Simulation summary

* C-type scandium(III) oxide, Zr–N complex (Zr_Sc–N_O), charge-state-specific ground-state geometry: DD-r²SCAN (remark: not checked against measurements) Ω_rel for q = -2 with EF at the valence-band maximum 9.7 Å³, Ω_rel for q = -2 with EF at the conduction-band minimum 7.1 Å³, (dE_f/dε_∥)_min over orientations, (001) biaxial strain, tension positive, q = -2, EF = E_VBM -130 meV/%, maximum dE_f/dε over defect orientations for biaxial tensile strain in the (001) plane, q = -2, EF at the VBM -127 meV/%, dE_f/dε for uniaxial stress ∥ [110] (ε > 0 in tension, q = -2, EF = E_VBM, min. over orientations) -85 meV/%, max. dE_f/dε over orientations (uniaxial stress ∥ [110], tensile ε > 0, q = -2, EF = E_VBM) -13 meV/%
* monoclinic hafnium dioxide in P21/c, Cu–La complex (Cu_i–La_Hf), charge-state-specific ground-state geometry: HSE06 (remark: not checked against measurements) Ω_rel for q = +1 with EF at the valence-band maximum 20.4 Å³, Ω_rel for q = +1 with EF at the conduction-band minimum 20.5 Å³
* alpha-quartz silicon(IV) oxide in P3221, Sn–Mg complex (Sn_Si–Mg_Si), charge-state-specific ground-state geometry: HSEsol (remark: not checked against measurements) Ω_rel for q = -1 with EF at the valence-band maximum 15.4 Å³, Ω_rel for q = -1 with EF at the conduction-band minimum -1.2 Å³
* C in Fd-3m, B on C's site next to Ge on C's site, in its lowest form at each charge: HSE06 Ω_rel at q = 0 12.1 Å³, dE_f/dε for biaxial strain in the (001) plane, tension positive, q = 0 -625 meV/%, dE_f/dε for uniaxial stress ∥ [110] (ε > 0 in tension, q = 0, min. over orientations) -350 meV/%, strain sensitivity of the defect formation energy under [110] uniaxial tensile stress, signed maximum over orientations (q = 0) -269 meV/%
* corundum (aluminium oxide), Rh at an interstitial site, charge-state-specific ground-state geometry: HSE06 (remark: not checked against measurements) Ω_rel for q = +2 with EF at the valence-band maximum 16.6 Å³, Ω_rel for q = +2 with EF at the conduction-band minimum 33.0 Å³
* zinc-blende gallium monophosphide, Ga-site Tc, charge-state-specific ground-state geometry: r2SCAN (remark: not checked against measurements) Ω_rel for q = -1 with EF at the valence-band maximum -2.3 Å³, Ω_rel for q = -1 with EF at the conduction-band minimum 0.7 Å³, strain derivative of the defect formation energy, dE_f/dε, for biaxial tension in the (001) plane, q = -1, EF at the VBM 15 meV/%, dE_f/dε for uniaxial stress ∥ [110] (ε > 0 in tension, q = -1, EF = E_VBM, min. over orientations) -8 meV/%, max. dE_f/dε over orientations (uniaxial stress ∥ [110], tensile ε > 0, q = -1, EF = E_VBM) 23 meV/%
* 4H-carborundum, Sc–F complex (Sc_Si–F_C), charge-state-specific ground-state geometry: r2SCAN (remark: not checked against measurements) Ω_rel for q = +1 with EF at the valence-band maximum 11.4 Å³, Ω_rel for q = +1 with EF at the conduction-band minimum 11.7 Å³, strain derivative of the defect formation energy, dE_f/dε, for biaxial tension in the (001) plane, q = +1, EF at the VBM -324 meV/%, dE_f/dε for uniaxial stress ∥ [100] (ε > 0 in tension, q = +1, EF = E_VBM, min. over orientations) -142 meV/%, max. dE_f/dε over orientations (uniaxial stress ∥ [100], tensile ε > 0, q = +1, EF = E_VBM) -104 meV/%
* wurtzite gallium mononitride, Fe–As complex (Fe_Ga–As_N), charge-state-specific ground-state geometry: DD-r²SCAN (remark: not checked against measurements) Ω_rel at q = 0 17.3 Å³, dE_f/dε for biaxial strain in the (001) plane, tension positive, q = 0 -370 meV/%, dE_f/dε (uniaxial stress ∥ [100], tensile ε > 0, q = 0) -125 meV/%